DFT results

- substitutional defect Zn_S in an unsupported 2H-WS2 sheet one monolayer thick: r2SCAN+rVV10 (remark: a lower bound, as the guest's own compounds aren't counted; not checked against measurements) E_f(q = 0), W-rich, μ_Zn = μ(hcp Zn) 2.91 eV, E_f(q = 0), S-rich, μ_Zn = μ(hcp Zn) 4.18 eV
- HfO2/Si(001) interface with a nearby oxygen vacancy, 2.7 Å into the amorphous HfO2 from interface 1, the upper (001) face of Si against HfO2, total charge 0, reaction: the O vacancy + H2 → 2 H on its cations: RPBE (remark: one path at one site in one model; the H2 is bound to the site; a doubtful saddle; no saddle lies above both ends; not checked against measurements) reverse energy barrier 1.94 eV
- In-Ga-Zn oxide (amorphous, 1:3:6 metal atomic ratio), O atom (bonded to 1 Ga and 3 Zn; 2.57 Å from the defect) at an O vacancy (charge 0; the missing O was bonded to 1 In, 1 Ga and 2 Zn; nearest metals Zn at 1.6 Å, Zn at 1.7 Å, In at 2.2 Å, Ga at 2.4 Å and Zn at 2.8 Å): r²SCAN (remark: such values missed their lab check; a learned potential made the glass; the sign means little, as η is near 1) oxygen-17 quadrupolar coupling C_Q -2.39 MHz, EFG tensor asymmetry 0.97
- Ga/Gd co-doped rocksalt AlN with 4.17% Ga and 4.17% Gd on the cation sites, zero external stress, random alloy modelled by one Al44Ga2Gd2N48 SQS: r2SCAN+rVV10 average QTAIM atomic charge of Al 2.54 e, average QTAIM atomic charge of Gd 1.88 e, average QTAIM atomic charge of Ga 1.77 e, average QTAIM atomic charge of N -2.48 e
- surface reaction Si2H6(a) → 2 SiH3(a) on Si-terminated Mo3Si (110) precovered with 5.9 I per square nanometre, slab cell with a surface area of 1.35 nm²: harmonic transition-state theory on rev-vdW-DF2 (remark: this method missed its lab check on clean surfaces' barriers; the layer rearranges into a higher form than its reference, and a lower one may exist) log10 of the probability of reaction per impinging gas molecule at 300 °C, provided the layer does not block it -17.2
- P-4m2 phase of InAlP2 with carbon substituted for 6.25% of its aluminum atoms (6.8×10²⁰ dopants per cm³), ordered-alloy crystal, periodically repeated neutral dopant, fixed undoped r2SCAN cell, mirror-only (m) site, no spin–orbit coupling: LAK on r2SCAN geometries (remark: not checked against measurements; another form is close in energy, and other methods may prefer it) M_tot per dopant 1 μ_B, μ(C) 0.36 μ_B, magnetic moment on the nearest neighbors of C 0.01 μ_B
- hafnium zirconium oxide HfZrO4 in No. 7, complex formed by an interstitial H atom and a Ta substitutional on Hf (H_i–Ta_Hf), spin state with total moment 1 μB for defect charge -1 and 0 μB for defect charge -2, metastable form of the defect at charge -1: r²SCAN (remark: the host also self-traps holes; such barriers missed their lab check, and real ones can be far lower) Marcus barrier for hole capture in charge state -2 2.02 eV
- Ge(111), with one H on each top Ge atom, etch step (*Ge)GeI3 + H(g) → *Ge• + GeHI3(g) (H• breaking the last Ge-Ge back bond), 1.25 nm² cell: r2SCAN+rVV10 zero-point contribution to the adsorption energy of the reactant 0.02 eV
- monoclinic ZrO2 in No. 14, complex formed by a Nb substitutional on Zr and a Ge substitutional on Zr (Nb_Zr–Ge_Zr), charge 0, spin 1/2, about C1 symmetry, nucleus: O with 1 Ge at 1.84 Å and 2 Zr at 2.07 to 2.17 Å, 1.84 Å from the atom with the most spin: r2SCAN on HSE06 geometries (remark: this charge is never the stable one; in a test radical the isotropic part was over 25% off the all-electron value) isotropic part of the ¹⁷O hyperfine tensor -52.3 MHz, A_dip(¹⁷O) (A∥ = A_iso + 2A_dip) -13.7 MHz
- α-cristobalite SiO2(101) with a single-silanol density of 4.9 nm⁻², reaction O-Ge(OMe)3* + Se(SiMe3)2 → O-Ge(OMe)2(Se(SiMe3))* + SiMe3(OMe) (ligand swap with a co-reactant; following O-H* + Ge(OMe)4 → O-Ge(OMe)3* + MeOH; the grafted Ge is bonded to one O of the surface), A_cell = 1.63 nm²: r2SCAN+rVV10 TS bond length of the new Ge-Se bond 2.48 Å, TS bond length of the new Si-O bond 2.02 Å, TS bond length of the scissile Se-Si bond 2.51 Å, TS bond length of the scissile Ge-O bond 1.93 Å
- hydroxyl-terminated beta-Ga2O3 (010) surface carrying 5.8 OH/nm² at terminal sites and 5.8 OH/nm² at bridging sites, Ga atom (in C4H10GaO; bonded to O and C, and to 2 O of the surface) of the adsorbed product of the step O-GaEt2* + N2O → O-GaEt(OEt)* + N2 (earlier: GaEt3 binds at O-H and loses Et as C2H6), adsorbed at an areal density of 0.73/nm²: r2SCAN ΔSCF on r2SCAN+rVV10 geometries (remark: not checked against measurements; the product may have lower forms) shift in Ga 2p3/2 binding energy from Ga bonded to 3 C in gas-phase GaEt3 0.16 eV, initial-state part of the Ga 2p3/2 shift (relative to Ga bonded to 3 C in gaseous GaEt3) 0.79 eV, final-state (screening) part of the Ga 2p3/2 shift (relative to Ga bonded to 3 C in gaseous GaEt3) -0.63 eV
- AlN(0001), with NH2 on three in four of the top Al atoms and NH3 on the rest, recoil ejection of NH3 from the surface, kick along the outward normal to the group NH3 as a whole, which has 1 N-Al bond to the surface and whose N lies 0.61 Å below the highest atom, 1.00 nm² cell at 0 K: r2SCAN molecular dynamics (remark: not checked against measurements; may be off, as the trajectory didn't conserve energy well) estimated outward kinetic energy of the ejected NH3 after a recoil of 2.618 eV 0.01 eV
- magnesium oxide MgO in No. 225, complex formed by a Li substitutional on Mg and a B substitutional on Mg (Li_Mg–B_Mg), charge +1, spin 1/2, about Cs symmetry, nucleus: O with 5 Mg at 2.13 to 2.20 Å, with the most spin: PBEsol on HSE06 geometries (remark: HSE06, which gave the structure, may spread the hole too far) isotropic part of the ¹⁷O hyperfine tensor -17.6 MHz, A_dip(¹⁷O) (A∥ = A_iso + 2A_dip) -60.3 MHz, ¹⁷O quadrupole coupling constant -7.15 MHz, integrated spin magnetization in the atom's Voronoi volume 0.411 electrons
- O vacancy near the interface of SiO2 on the (0001) and (000-1) faces of 4H-SiC, 5.6 Å into the amorphous SiO2 from interface 2, the C face, (000-1), of 4H-SiC against SiO2, total charge 0, reaction: Si-Si + H2 → Si-H + H-Si: HSE06 (remark: one path at one site in one model; not checked against measurements) initial-state energy relative to the isolated neutral site and gas-phase H2 0.06 eV, transition-state energy relative to the isolated neutral site and gas-phase H2 2.54 eV, energy of the final state with respect to the neutral site plus free H2 -0.40 eV
- the gas-phase dissociative ionization e⁻ + TeCl(NiPr2) → Te(NiPr2)⁺ + Cl + 2 e⁻: PBE0-D3(BJ)//ωB97X-D3(BJ) (remark: not checked against measurements; a ground state's spin is unsure) thermochemical reaction threshold ΔE(0 K) 9.85 eV
- interstitial W in amorphous Ni55W45, atom relaxed after insertion at the largest voids, unweighted mean over sites: r²SCAN (remark: a learned potential made the glass) net Bader charge on W at the saddle point of the lowest-barrier jump 0.28 e, W Bader volume in the transition state for the lowest-barrier migration hop 15.2 Å3, magnetic moment of W at the saddle point of the jump with the lowest migration barrier 0 μ_B, distance between W and the closest neighboring atom at the saddle point of the lowest-barrier jump 2.40 Å